## Br-doped Cu Σ5 (310)[001] symmetric tilt grain boundary (fcc), Γ = 1/0.81 atoms/nm²
DFT-PBEsol results
remark: only its sign in r2SCAN was checked against measurements
Rice-Wang change in the work of separation per solute atom (negative if embrittling) (solute left where the cleavage finds it): -2.97 eV

## C-type La2O3, Cl_i center
DFT-r2SCAN results
remark: this charge state isn't settled
Bader charge of the Cl atom (defect charge +2): 0.08 e

## aqueous cleavage of the Si-Si bond of SiH2(NH2)-SiH3 (a cluster model of silicon-rich nitride) by F⁻, 3 additional explicit water molecules, 1 M etchant, associative mechanism
r2SCAN-D4/SMD//B3LYP-D4 results
remark: this method missed its lab check
Gibbs energy of the reactant complex relative to the separated reactants (25 °C): 29.0 kJ/mol
Gibbs energy of the first transition state relative to the separated reactants (Si-F forms, 25 °C): 45.6 kJ/mol
Gibbs energy of the first intermediate relative to the separated reactants (adduct, 25 °C): 32.5 kJ/mol
Gibbs energy of the second transition state relative to the separated reactants (H transfer, 25 °C): 40.3 kJ/mol
Gibbs energy of the second intermediate relative to the separated reactants (adduct, 25 °C): 30.7 kJ/mol
Gibbs energy of the third transition state relative to the separated reactants (Si-O forms, 25 °C): 61.2 kJ/mol

## amorphous In-Ga-Zn oxide (In:Ga:Zn = 2:1:3), O atom (bonded to 2 In, 1 Ga and 1 Zn; 2.55 Å from the defect) at an O vacancy (charge 0; the missing O was bonded to 1 Ga and 3 Zn; nearest metals Ga at 1.6 Å, Zn at 1.7 Å, Zn at 1.9 Å, Zn at 2.4 Å and Zn at 3.4 Å)
LAK on r2SCAN geometries results
remark: such values missed their lab check; a learned potential made the glass
quadrupole coupling C_Q of ¹⁷O: 3.10 MHz